Computed values

| crystal | symmetry | functional | remark | result |
|---|---|---|---|---|
| orthorhombic Hf₃SnC | Cmcm, no. 63 | r²SCAN | - | volume 18.2 Å³/atom |
| triclinic Sc₂Te₅O₁₃ | P-1, no. 2 | r2SCAN+rVV10 shifted to the HSE06 gap | - | refractive index at long wavelengths 2.14; electronic permittivity 4.59; refractive index at 589 nm 2.21; birefringence at long wavelengths 0.060; birefringence at 589 nm 0.067; Abbe number 24 |
| C10H10N2S6Zn | C2/c | r²SCAN | - | r2SCAN gap without the coupling 2.47 eV |
| monoclinic Pd₈P₂Te | C2/m, no. 12 | r²SCAN | - | interband ε2 (3 eV) 12; interband ε2 (5 eV) 6.3 |
| cubic Ni₃AgO | Pm-3m, no. 221 | r²SCAN | - | field gradient Vzz (Ni) 9.89 ×10²¹ V/m²; field gradient's asymmetry (Ni) 0.11; quadrupole coupling size (Ni) 38.7 MHz; highest NQR line (Ni) 19.4 MHz; field gradient Vzz (Ag) -0.13 ×10²¹ V/m²; field gradient's asymmetry (Ag) 0.00 |
| orthorhombic La₃CuAl₄ | Pmmn, no. 59 | r²SCAN | - | formation energy -0.41 eV/atom |
| NH4CoPO4·H2O | Pnma | r2SCAN+U+rVV10 | - | hole mass (along b) 1.4 m_e; hole mass (along c) 3.8 m_e |
| CeNiCl6 | P-31m | HSE06 | - | calculated band gap 2.86 eV |
| orthorhombic SrGaGe | Imm2, no. 44 | r²SCAN | - | permittivity at 633 nm (ε1) 6.9; permittivity at 633 nm (ε2) 9.3 |
| Sc5Zn4Ga | P4/mmm | r²SCAN | - | interband ε2 (0.5 eV) 10; interband ε2 (0.75 eV) 4.0; interband ε2 (1 eV) 7.4; interband ε2 (1.25 eV) 20; interband ε2 (1.5 eV) 26; interband ε2 (2 eV) 20 |
| hexagonal Zr₅Bi₃S | P6₃/mcm, no. 193 | r²SCAN | metallic, and in good metals electrons carry most of the heat | bulk over shear modulus 2.23; longitudinal sound speed 4.35 km/s; transverse sound speed 2.31 km/s; mean sound speed 2.58 km/s; Debye temperature 273 K; minimum lattice thermal conductivity 0.63 W/(m K) |
| orthorhombic ScMgPd₂Al₄ | Amm2, no. 38 | r²SCAN | - | resistivity times mean free path along worst axis 18.2 ×10⁻¹⁶ Ω m² |